At the r²SCAN+rVV10 and r²SCAN level, hexagonal Rb2Te2 [P-62m] (remark: signs depend on the cell's orientation) shows a piezoelectric strain coefficient (d11) of -1.6 pC/N.

According to DFT (r2SCAN), WAl12 [Im-3] (remark: without LO-TO splitting) has a highest zone-center phonon frequency of 384 cm-1.

According to HSE06+SOC, Ca2SnTe3 [Immm] has a undoped conductivity over relaxation time (900 K) of 0.0035 ×10¹⁸ per Ω m s.

According to r²SCAN+rVV10 and HSE06, rhombohedral Fe(H2PO2)3 [R-3] has a static dielectric constant of 6.0.

In the lab, PtSe2 (P-3m1) shows a thermal conductivity of 38.9 W/(m K) (in the basal plane, 42 nm thick flake, from Eg mode, optothermal Raman). At the r²SCAN+rVV10 level, 1T-PtSe2 [P-3m1] (at 300 K) shows a lattice thermal conductivity of 37 W/(m K), an isotopically pure lattice thermal conductivity of 39 W/(m K), a lattice thermal conductivity in 100 nm grains of 18 W/(m K), a lattice thermal diffusivity of 20 mm²/s, an isochoric heat capacity of 1.85 MJ/(m³ K) and a heat capacity weighted anharmonic linewidth percent of frequency of 0.31.

At the DFT (r2SCAN) level, tetragonal Li2CaGeO4 [I-42m] shows a vibrational free energy (50 K) of 73 meV/atom, a vibrational free energy (100 K) of 72 meV/atom, a vibrational free energy (200 K) of 65 meV/atom, a vibrational free energy (298 K) of 52 meV/atom, a vibrational free energy (600 K) of -25 meV/atom and a vibrational free energy (1000 K) of -182 meV/atom.

At the hybrid DFT (HSE06) level, CaBi2S2F4 [I4/mmm] shows an electronic permittivity of 7.40, a refractive index of 2.72, a birefringence of 0.988, a reflectance below the gap of 0.214 and an electronic polarisability of 24.1 Å³ per formula unit.

According to DFT (r2SCAN), V4Co5As5 [I-4] (at 300 K) has a frequency below which heat is carried (50%) of 78 cm-1 and a frequency below which heat is carried (90%) of 164 cm-1.

At the r²SCAN+rVV10 and r²SCAN level, tetragonal AgCuZnSiTe4 [I-4] shows a hole Frohlich coupling of 0.210, a hole polaron binding of 5.0 meV, a hole polaron mass of 0.39 m_e and a mean longitudinal polar phonon of 24 meV.

According to DFT (r2SCAN), monoclinic Sr2Ga2SiO7 [P2_1] has an elastic constant (C44) of 61.2 GPa, an elastic constant (C55) of 40.4 GPa, an elastic constant (C66) of 39.4 GPa, an elastic constant (C15) of -0.1 GPa, an elastic constant (C25) of 3.2 GPa and an elastic constant (C35) of -2.6 GPa.

At the r²SCAN+SOC level, hole transport in trigonal CaZn2As2 [P-3m1] (remark: The undoped crystal's own electrons and holes change the coefficient by 10 μV/K or more up to 10¹⁸ per cm³ at 900 K, and the second set's often at heavier doping and lower temperature too. Those values hang on the gap, and on giving electrons and holes the same relaxation time. r2SCAN usually makes a gap too narrow. HSE06 gives these bands a gap of 1.18 eV) shows a highest power factor over relaxation time (300 K) of 4.8 ×10¹⁰ W/(m K² s), a highest power factor over relaxation time (600 K) of 17 ×10¹⁰ W/(m K² s) and a highest power factor over relaxation time (900 K) of 34 ×10¹⁰ W/(m K² s).

According to PBEsol+SOC, tetragonal HfRh4Zn2In [P4/mmm] has a phonon energy below which half of the resistivity at 77 K lies of 13 meV.

At the DFT (r2SCAN) level, AgInCr4Se8 [F-43m] (at 300 K) shows a lattice thermal conductivity of 5.5 W/(m K), an isotopically pure lattice thermal conductivity of 5.6 W/(m K), a lattice thermal conductivity in 100 nm grains of 2.7 W/(m K), a lattice thermal diffusivity of 3.2 mm²/s, an isochoric heat capacity of 1.74 MJ/(m³ K) and a heat capacity weighted anharmonic linewidth percent of frequency of 1.0.

At the DFT (r2SCAN) level, Li8GeO6 [P63cm] shows a largest longitudinal e of 0.18 C/m², a largest longitudinal d of 1.0 pC/N, a largest shear d of 0.7 pC/N, a size of hydrostatic d of 1.6 pC/N, a largest longitudinal g of 16.3 mV m/N and a largest thickness coupling k2 of 0.3 %.

At the HSE06+SOC level, conduction electrons in cubic Ca6HfS8 [Fm-3m] shows a Seebeck coefficient at 900 K (doping 1e+18 per cm³) of -679 μV/K, a Seebeck coefficient at 900 K (doping 1e+19 per cm³) of -481 μV/K, a Seebeck coefficient at 900 K (doping 1e+20 per cm³) of -287 μV/K and a Seebeck coefficient at 900 K (doping 1e+21 per cm³) of -115 μV/K.

At the r²SCAN+rVV10 level, Cu4ZrTe4 [I-42m] (at 300 K) shows a frequency below which heat is carried in 100 nm grains (50%) of 42 cm-1 and a frequency below which heat is carried in 100 nm grains (90%) of 78 cm-1.